Calculated properties

When a freestanding (001)-oriented monoclinic HfO₂ (P21/c) thin film with a thickness of 6 cation layers (bare 2×1 supercell of 53 Å² with 2 Lu substituting for Hf and 1 O vacancy, dopants in cation layer 2 from the surface) is calculated with r2SCAN on r2SCAN+rVV10 geometries (remark: the same calculation in r2SCAN+rVV10 missed its lab check; includes a move of the O vacancy to the surface), the Lu dopant segregation energy referenced to the mid-film position, negative for favorable segregation is -0.464 eV per Lu.